Calculated properties

[ωB97X-D3(BJ)] product complex of the gas-phase ligand exchange Pt(acac)2 + Al(CH3)2Cl → Pt(acac)Cl + Al(acac)(CH3)2, singlet; acac: acetylacetonate: Pt-O internuclear distance for the bond broken in going from reactants to products = 3.52 angstrom, Pt-O MBO (bond broken on reaction) = 0.03, Al-Cl internuclear distance for the bond broken in going from reactants to products = 3.56 angstrom, Al-Cl MBO (bond broken on reaction) = 0.06, Pt-Cl bond distance (bond that forms during the reaction) = 2.27 angstrom, Mayer bond order of the Pt–Cl bond formed in the reaction = 0.86